Simulation summary

Ni2SrSi in Pmmn, No. 59 by DFT-r2SCAN → temperature coefficient of resistivity at 300 K 0.38 % per K, electrical resistivity at 77 K 1.4 micro-ohm cm, 300 K resistivity of a 8 nm line along the most conductive of the three axes 12 micro-ohm cm, electronic mean free path λ at T = 300 K weighted by contribution to the current 17 nm, Drude relaxation time at 300 K 28 fs, κel at 300 K from the Wiedemann–Franz relation 70 W/(m K)
PdP3 in Im-3, No. 204 by DFT-r2SCAN → temperature coefficient of resistivity at 300 K 0.43 % per K, electrical resistivity at 77 K 8.1 micro-ohm cm, 300 K resistivity of a 8 nm line along the most conductive of the three axes 120 micro-ohm cm, electronic mean free path λ at T = 300 K weighted by contribution to the current 3.1 nm, Drude relaxation time at 300 K 8.2 fs, κel at 300 K from the Wiedemann–Franz relation 7.9 W/(m K)
SnPt5P in P4/mmm, No. 123 by PBEsol with spin–orbit coupling → temperature coefficient of resistivity at 300 K 0.35 % per K, electrical resistivity at 77 K 8.1 micro-ohm cm, 300 K resistivity of a 8 nm line along the most conductive of the three axes 44 micro-ohm cm, electronic mean free path λ at T = 300 K weighted by contribution to the current 4.9 nm, Drude relaxation time at 300 K 8.6 fs, κel at 300 K from the Wiedemann–Franz relation 19 W/(m K)
Al3RhSc3Si2 in P-62m, No. 189 by DFT-r2SCAN → temperature coefficient of resistivity at 300 K 0.39 % per K, electrical resistivity at 77 K 4.4 micro-ohm cm, 300 K resistivity of a 8 nm line along the most conductive of the three axes 61 micro-ohm cm, electronic mean free path λ at T = 300 K weighted by contribution to the current 8.4 nm, Drude relaxation time at 300 K 15 fs, κel at 300 K from the Wiedemann–Franz relation 18 W/(m K)